[DFT (r2SCAN)] SrHfS3 (R3c): field gradient Vzz (Sr) = 4.38 ×10²¹ V/m², field gradient's asymmetry (Sr) = 0.00, quadrupole coupling size (Sr) = 32.3 MHz, highest NQR line (Sr) = 5.38 MHz, field gradient Vzz (Hf) = 2.90 ×10²¹ V/m², field gradient's asymmetry (Hf) = 0.00
[r2SCAN+rVV10] Th2AcLaAs4 (P2/m): field gradient Vzz (La) = -1.39 ×10²¹ V/m², field gradient's asymmetry (La) = 0.30, quadrupole coupling size (La) = 6.90 MHz, highest NQR line (La) = 1.47 MHz, field gradient Vzz (Ac) = -4.04 ×10²¹ V/m², field gradient's asymmetry (Ac) = 0.48
[DFT (r2SCAN)] Ag2YGdSe4 (Cmm2): field gradient Vzz (Ag) = 5.70 ×10²¹ V/m², field gradient's asymmetry (Ag) = 0.06, field gradient Vzz (Gd) = -0.64 ×10²¹ V/m², field gradient's asymmetry (Gd) = 0.23, quadrupole coupling size (Gd) = 19.7 MHz, highest NQR line (Gd) = 9.95 MHz
[DFT (r2SCAN)] SnAu2Sc (Cmcm): field gradient Vzz (Sc) = 2.26 ×10²¹ V/m², field gradient's asymmetry (Sc) = 0.63, quadrupole coupling size (Sc) = 12.0 MHz, highest NQR line (Sc) = 2.47 MHz, field gradient Vzz (Sn) = -12.4 ×10²¹ V/m², field gradient's asymmetry (Sn) = 0.66
[DFT (r2SCAN)] Ca2FeN2 (Pnma): field gradient Vzz (Fe) = 12.1 ×10²¹ V/m², field gradient's asymmetry (Fe) = 0.52
[DFT (r2SCAN)] ZrO2 (Pbca): field gradient Vzz (Zr) = 6.07 ×10²¹ V/m², field gradient's asymmetry (Zr) = 0.70, quadrupole coupling size (Zr) = 25.8 MHz, highest NQR line (Zr) = 7.18 MHz
[r2SCAN+rVV10] Np2AgK3Se6 (C2/m): field gradient Vzz (Ag) = 2.03 ×10²¹ V/m², field gradient's asymmetry (Ag) = 0.40
[r2SCAN+rVV10] Zn3Fr2I8 (Cm): field gradient Vzz (Fr) = -7.20 ×10²¹ V/m², field gradient's asymmetry (Fr) = 0.47